When ordered SnSe0.5Te0.5 (No. 8) is calculated with DFT-PBEsol, the volume is 28.6 Å³/atom.

When CdI2-type HfS2 is calculated with vdW-DF2, the volume is 24.4 Å³/atom.